Calculated properties

crystal & symmetry & system & theory & remark & V/N [Å³/atom] \\
\hline
CdMnTe$_{2}$ & I-42d & - & PBEsol & not the ground state & 32.2 \\
CuInC$_{2}$O$_{6}$ & R-3 & biaxially strained by +1.5% in the (0001) plane & PBE & - & 11.1 \\